| formula | space group | system | functional | surface energy [J/m^2] |
|---|---|---|---|---|
| (0001)-oriented hexagonal AlB2 surface | P6/mmm | - | r2SCAN+rVV10 | 1.29 |
| KAg3Cu4Al8Te16 | I-4 | (112) surface | r2SCAN meta-GGA | 0.27 |